Compound; Space group; Functional; High-frequency dielectric constant; Refractive index (RI); Optical anisotropy Δn; Below-gap reflectance; αe [Å³ per formula unit]
gold tantalum telluride (Au3TaTe4); P-43m, No. 215; HSE06; 8.64; 2.94; 0.000; 0.242; 41.1